Calculated properties

O at the asymmetric 52.2° grain boundary (3 -4 0)/(2 -11 10) (Σ75) in fcc Cu, lowest arrangement found, 8.34 solute atoms per nm²
functional: r²SCAN
remark: not checked against measurements; a lower structure may exist
mean segregation energy per solute atom from the most favorable site in bulk Cu, negative if bound: -1.28 eV